First-principles data

formula, symmetry, method, formation energy [eV per atom]
Cr14MoW, "P4/mmm, tetragonal", DFT-r2SCAN, 0.07
AgPd3Sc4, "P4/mmm, tetragonal", DFT-r2SCAN, -0.74
Pd4MgSc5, "P4/mmm, tetragonal", DFT-r2SCAN, -0.73
CaK2H3F, "Immm, orthorhombic", DFT-r2SCAN, -1.20